According to r2SCAN ΔSCF on r2SCAN+rVV10 geometries, a surface Ru atom (bonded to H, 6 Al and 4 Ru, and to Si of the adsorbate; 0.1 Å above the adsorbate-free surface's top heavy atom) beside reacted SiHCl3 (split into Cl2Si (on Ru), H (on Ru) and Cl (on Al and Ru)) on clean RuAl(110) (adsorbate coverage of 1.00 per nm²) (remark: its lab check passed, but had no case like this; its calibration, in a metal, may not carry over; other products may be lower) has a binding energy of the Ru 3d5/2 photoemission line (zero at the Fermi level, calibrated using one measured line) of 278.96 eV.

According to r2SCAN ΔSCF on r2SCAN+rVV10 geometries, a surface Ru atom (bonded to 9 Ru, and to O of the adsorbate; 0.1 Å above the adsorbate-free surface's top heavy atom) beside intact adsorbed acetic acid on clean Ru(0001) surface (adsorbate coverage of 0.99 per nm²) has a binding energy of the Ru 3d5/2 photoemission line (zero at the Fermi level, calibrated using one measured line) of 279.86 eV, a ruthenium 3d5/2 core-electron binding energy shift (ΔCEBE) from the same level in the substrate of -0.13 eV, a ΔBE_initial(Ru 3d5/2) vs. substrate peak of -0.08 eV and a final-state component of the Ru 3d5/2 CLS (referenced to the substrate line) of -0.05 eV.

At the RPBE ΔSCF on r2SCAN+rVV10 geometries level, a Ru atom (in C8H10O2Ru; bonded to 6 C, and to 3 Al of the surface) of the adsorbed product of the step Ru(dmbd)(CO)3 → Ru(dmbd)(CO)2* + CO* (dmbd = 2,3-dimethylbutadiene) on bare Al(111) (coverage 0.91 per nm²) (remark: its lab check passed, but had no case like this; its calibration, in a metal, may not carry over; the product may have lower forms; less sure for a transition metal in a compound) shows a binding energy of the Ru 3d5/2 photoemission line (zero at the Fermi level, calibrated using one measured line) of 281.01 eV.

According to PBEsol ΔSCF on r2SCAN+rVV10 geometries, a Ru atom (in C8H10O2Ru; bonded to 6 C, and to 2 Mo of the surface) of reacted tricarbonyl(2,3-dimethylbutadiene)ruthenium (split into C8H10O2Ru (on Mo) and CO (on Mo)) on clean Mo(110) surface (adsorbate coverage of 0.89 per nm²) (remark: its lab check passed, but had no case like this; its calibration, in a metal, may not carry over; other products may be lower; less sure for a transition metal in a compound) has a binding energy of the Ru 3d5/2 photoemission line (zero at the Fermi level, calibrated using one measured line) of 280.32 eV.

At the PBEsol ΔSCF on r2SCAN+rVV10 geometries level, a Ru atom (in H3O4Ru; bonded to 4 O, and to 2 Si and C of the surface) of reacted RuO4 (split into ORu (on C and Si) and 3 × OH (with H from the slab, on Si)) on H-terminated 4H-SiC(0001) (one H per surface Si) (adsorbate coverage of 1.02 per nm²) (remark: its lab check passed, but had no case like this; its calibration, in a metal, may not carry over; other products may be lower; less sure for a transition metal in a compound) shows a Ru 3d5/2 core-level binding energy (CLBE, from the surface's pre-adsorption vacuum level, aligned to one measured peak) of 285.69 eV.